First-principles data

With r2SCAN molecular dynamics, we obtain for the recoil ejection of GeCl from the surface of Si0.5Ge0.5(100)-(2×1), with one H on each dimer atom, then modified (H replaced by Cl: 6.5 per nm²) (kick along the outward normal to the group GeCl as a whole, which has 2 Ge-Ge and 1 Ge-Si bonds to the surface and whose Ge lies 2.05 Å below the highest atom, 1.22 nm² cell at 0 K, one trajectory after a recoil of 7.012 eV) a magnetic moment within the GeCl's atomic spheres (at 171.88 fs) of 0.00 μB and a magnetic moment within the GeCl's atomic spheres (at 215.6 fs) of 0.29 μB.